First-principles data

MgCd2Se2Te (Imm2) / PET-OMAD-S (machine-learned potential) / volume: 29.5 A^3/atom
InAl₄N₃As₂ (R3m), constrained to the InGa₄N₃As₂ lattice / DFT (PBEsol) (remark: without LO-TO splitting) / highest Γ-point phonon frequency: 677 1/cm